Within ωB97X-D3(BJ), gaseous Sr(O2CH)⁻ (singlet, anion of: (formato)strontium) is found to have a centre-to-ligand Sr–O distance of 2.543 Å and a bond angle ∠(O–Sr–O) of 52 deg.